First-principles data

NbRu2Al in Fm-3m, -1.6% uniaxial strain along [001] by HSE06 -> elastic strain energy 4.735 meV atom⁻¹, uniaxial stress (tension positive) -6.664 GPa
tetragonal barium peroxide, sheared by +2.4% between the [001] and [110] axes by PET-OMat-S+D3(BJ) (machine-learned potential) -> elastic strain energy 0.827 meV atom⁻¹, τ 0.642 GPa
layered hexagonal MgMoN2, sheared by +6.75% between the [0001] and [11-20] axes by r2SCAN -> elastic strain energy 24.81 meV atom⁻¹, τ 12.13 GPa
AsCdPSn in I212121, biaxial ε_∥ = +2%, (100) plane by LDA -> elastic strain energy 4.602 meV atom⁻¹, average in-plane stress (σ_xx + σ_yy)/2 (tensile > 0) 1.432 GPa
AgBa2Cu in R3m, biaxial ε_∥ = -3%, (11-20) plane by MACE-MPA-0 (machine-learned potential) -> elastic strain energy 6.464 meV atom⁻¹, average in-plane stress (σ_xx + σ_yy)/2 (tensile > 0) -0.912 GPa
β-yttrium disilicate, biaxial ε_∥ = -1%, (001) plane by PBEsol -> elastic strain energy 1.681 meV atom⁻¹, average in-plane stress (σ_xx + σ_yy)/2 (tensile > 0) -2.093 GPa
Ba4SSe3 in Cmmm, +2.4% (100) biaxial strain, out-of-plane dimension fixed by PBEsol -> elastic strain energy 11.35 meV atom⁻¹, average in-plane stress (σ_xx + σ_yy)/2 (tensile > 0) 2.094 GPa
cubic zinc peroxide, biaxial ε_∥ = -3%, (001) plane by SevenNet-l3i5 (machine-learned potential) -> elastic strain energy 12.69 meV atom⁻¹, average in-plane stress (σ_xx + σ_yy)/2 (tensile > 0) -7.022 GPa
ScIn2AlN4 in R-3m, +2.4% biaxial strain in the (0001) plane by r2SCAN -> elastic strain energy 18.19 meV atom⁻¹, average in-plane stress (σ_xx + σ_yy)/2 (tensile > 0) 10.65 GPa
wurtzite indium arsenide in P63mc, +1.6% uniaxial deformation along [0001] by LAK -> elastic strain energy 2.391 meV atom⁻¹, uniaxial stress (tension positive) 1.619 GPa
SrBeSbH in P3m1, -1.5% uniaxial strain along [0001] by r²SCAN+rVV10 -> elastic strain energy 1.110 meV atom⁻¹, uniaxial stress (tension positive) -1.188 GPa
Al4P3Sb in Amm2, -1% uniaxial strain along [100] by PET-OMat-S (machine-learned potential) -> elastic strain energy 0.696 meV atom⁻¹, uniaxial stress (tension positive) -0.971 GPa
Al5As2P3 in R3m, biaxial ε_∥ = -2.4%, (0001) plane by PBEsol -> elastic strain energy 14.19 meV atom⁻¹, average in-plane stress (σ_xx + σ_yy)/2 (tensile > 0) -4.497 GPa
Al4Co in I4/mmm, sheared by +3.38% between the [110] and [001] axes by PET-OMat-S (machine-learned potential) -> elastic strain energy 0.920 meV atom⁻¹, τ 0.646 GPa
AlB2N3 in Imm2, -1.5% uniaxial strain along [010], other dimensions held by r2SCAN -> elastic strain energy 3.879 meV atom⁻¹, uniaxial stress (tension positive) -10.96 GPa
beta-cristobalite silica in I-42d, biaxial ε_∥ = +4.5%, (100) plane by PET-MAD-S 1.6+D3(BJ) (machine-learned potential) -> elastic strain energy 21.52 meV atom⁻¹, average in-plane stress (σ_xx + σ_yy)/2 (tensile > 0) 4.878 GPa